First-principles data

- T′-La4Ni3O8: PBEsol+DMFT largest long-lived d-shell local moment in the paramagnetic state 0.485 μ_B, largest instantaneous d-electron local moment 1.055 μ_B, quasiparticle mass renormalisation 3.321
- Co2Pt6Ni [Fmmm]: PBEsol+DMFT largest long-lived d-shell local moment in the paramagnetic state 1.526 μ_B, largest instantaneous d-electron local moment 1.899 μ_B, quasiparticle mass renormalisation 2.479
- Mn2CoAl3 [P4/mmm], +3% isotropic strain within the (001) plane: PBEsol+DMFT largest long-lived d-shell local moment in the paramagnetic state 2.015 μ_B, largest instantaneous d-electron local moment 2.601 μ_B
- Mn2CoAl2B2 [Cmmm]: PBEsol+DMFT largest long-lived d-shell local moment in the paramagnetic state 0.437 μ_B, largest instantaneous d-electron local moment 1.873 μ_B, quasiparticle mass renormalisation 1.620